First-principles data

According to r²SCAN+rVV10, Sb-substituted wurtzite AlN (16.7% cation-site substitution) (fully relaxed Al40Sb8N48 supercell, one special quasi-random structure) (remark: this method missed its lab check) has an optical permittivity perpendicular to c of 6.14 and an optical permittivity along c of 7.01. According to HSE06-D3//r²SCAN+rVV10, HCl on hydroxyl-covered β-Ga2O3(010), terminal OH density 5.8 nm⁻², bridging OH density 5.8 nm⁻² (coverage 0.73 per nm², reacted: split into Cl (on Ga) and H (on O), 1 Cl-H bond opened) (remark: not checked against measurements; other products may be lower) has a reactive adsorption energy from the gas (negative if exothermic) of -1.40 eV. According to DFT (PBEsol), randomly distributed O_N substitutional defects in HfN (space group Fm-3m, #225) (24% of N sites, equivalent to 12.0 per 100 total lattice sites) has a typical distance from O to the nearest O of 3.07 Å, a typical distance from O to the nearest N of 3.11 Å, a typical distance from O to the nearest Hf of 2.26 Å, a typical distance from N to the nearest N of 3.15 Å, a typical distance from N to the nearest Hf of 2.19 Å and a typical distance from Hf to the nearest Hf of 3.07 Å. At the r²SCAN ΔSCF on r²SCAN+rVV10 geometries level, a C atom (in C6H16HfN2; bonded to 3 H and N; one of 2 alike) of the adsorbed product of the step O-H* + O-Hf(NEtMe)3* → (O)2Hf(NEtMe)2* + HNEtMe (earlier: Hf(NEtMe)4 binds at O-H and loses NEtMe as HNEtMe) on hydroxyl-covered (0001) face of alpha-Al2O3 bearing 15.3 bridged OH groups per square nanometre (adsorbed at a surface density of 0.73 × 10¹⁴ per cm²) (remark: not checked against measurements; the product may have lower forms) shows a core-level C 1s binding-energy shift (relative to C bonded to 3 H and N in gaseous Hf(NEtMe)4) of -1.08 eV, an initial-state part of the C 1s shift (relative to C bonded to 3 H and N in gaseous Hf(NEtMe)4) of -0.44 eV and a final-state (screening) part of the C 1s shift (relative to C bonded to 3 H and N in gaseous Hf(NEtMe)4) of -0.64 eV. According to a collision-limit estimate on ωB97M(2)//PBE0-D3(BJ), the gas-phase reaction BMe2(NHtBu) → BMe2 + NHtBu (remark: not checked against measurements) has a log10 of an upper bound on the high-pressure rate constant in s⁻¹ (200 °C) of -39.7, a log10 of an upper bound on the high-pressure rate constant in s⁻¹ (300 °C) of -29.2 and a log10 of an upper bound on the high-pressure rate constant in s⁻¹ (400 °C) of -21.8. At the harmonic transition-state theory on rev-vdW-DF2 level, the decomposition of surface-bound CH3C(C)CH to surface-bound CH3CC and CH on silicon-terminated TaSi2(10-12) (remark: this method missed its lab check on barriers) shows a log10 of the forward rate constant in s⁻¹ (200 °C) of -3.6, a log10 of the forward rate constant in s⁻¹ (300 °C) of -0.7, a log10 of the forward rate constant in s⁻¹ (400 °C) of 1.3 and a log10 of the backward rate constant in s⁻¹ (300 °C, per site at unit coverages) of 2.2. According to RPBE, Mo-site Mg (Mg_Mo) in MoSi2 (space group I4/mmm, #139) (remark: not checked against measurements) has a formation energy relative to that of Mg's most stable site (extreme Mo-rich limit, where a native defect costs no energy) of 5.43 eV, a formation energy relative to that of Mg's most stable site (extreme Si-rich limit, where a native defect costs no energy) of 0.00 eV and a formation energy relative to that of Mg's most stable site (chemical potentials midway between their two extremes) of 1.41 eV. At the r²SCAN+rVV10 level, 8-layer MoSe2 with AbA BcB CaC AbA BcB CaC AbA BcB stacking (stacking listed bottom to top, anions in uppercase) (remark: not checked against measurements) shows a mean electrostatic potential at layer 8's atoms minus layer 7's (from the bottom) of -55.4 mV and an electron transfer upward from layer 7 to layer 8 of 1.55 ×10¹² cm⁻². According to scalar-relativistic LDA, an isolated pair of neutral He and La atoms (lowest electronic state found, classical scattering by the repulsive part of the potential, by centre-of-mass energy) (remark: not checked against measurements) has a momentum-transfer cross section (at 100 eV) of 1.94 Å², a momentum-transfer cross section (at 300 eV) of 0.981 Å², a momentum-transfer cross section (at 1000 eV) of 0.391 Å² and a momentum-transfer cross section (at 3000 eV) of 0.148 Å². At the r²SCAN+rVV10 level, SiH2(NMe2)2 adsorbed on hydroxylated anatase TiO2(001), with 4.7 terminal OH per nm² (molecularly adsorbed at 0.78 per nm²) (remark: not checked against measurements; the real surface's reconstruction is left out) shows an adsorption energy (negative if bound) of -1.50 eV. According to DFT (r2SCAN), tetragonal P42/nmc Hf0.5Zr0.5O2 with Ce substituting 12.5% of the cations (fully relaxed Hf14Zr14Ce4O64 supercell, one special quasi-random structure) (remark: the same calculation in r2SCAN+rVV10 missed its lab check; the tetragonal cell has distorted in this method) has an energy relative to the polar Pca21 phase of 33.3 meV per formula unit. At the r²SCAN + T-matrix and Boltzmann transport level, Na at an interstitial site (Na_i) in diamond cubic Si (defect charge +1, carrier-phonon scattering not included) (remark: this method missed its lab check on dopants that give free carriers) shows a lattice thermal conductivity at 300 K (1e17 defects/cm³) of 165 W/(m K), a lattice thermal conductivity at 300 K (1e18 defects/cm³) of 164 W/(m K), a lattice thermal conductivity at 300 K (1e19 defects/cm³) of 154 W/(m K), a lattice thermal conductivity at 300 K (1e20 defects/cm³) of 113 W/(m K) and a lattice thermal conductivity at 300 K (1e21 defects/cm³) of 56.5 W/(m K).